We ran GGA-PBEsol on cubic BaMgSc2 (Fm-3m, No. 225) and found that its E_form is 0.3 eV per atom.
We ran GGA-PBEsol on tetragonal BaK2Sb2Sr (P-4m2, No. 115) (remark: without LO-TO splitting) and found that its highest optical phonon frequency at Γ is 138 cm^-1.
We ran r²SCAN on cubic Hf3NV (Pm-3m, No. 221) and found that its ρ is 11.77 g cm⁻³, its mean distance to the closest neighbouring atom is 2.378 Å, its lattice constant a is 4.392 Å and its average nearest-neighbor distance at the 12-coordinate V site is 3.105 Å.
We ran MACE-MPA-0 (machine-learned potential) on cubic Ni3PdTl8 (Pm-3m, No. 221) and found that its bulk modulus K is 46 GPa.